Computed values

We ran DFT-LDA on Sn$_3$Ge$_3$Si$_4$ in Imm2, orthorhombic (remark: doubtful: it includes the strain energy of another functional's geometry) and found that its energy relative to the composition-weighted average of Ge$_3$Si$_2$ and Sn$_3$Si$_2$ in their Imm2 forms is 18.75 meV atom⁻¹.